DFT results

Calculations on wurtzite GaN co-doped with Ca (4.17% of cation sites) and Sn (4.17% of cation sites) (zero stress, one Ga44Ca2Sn2N48 special quasirandom structure (SQS)) with r2SCAN+rVV10 yield a mean basal-plane Born effective charge of N (⊥ c) of -2.65 e and a mean Z*_∥(N), parallel to c of -2.79 e.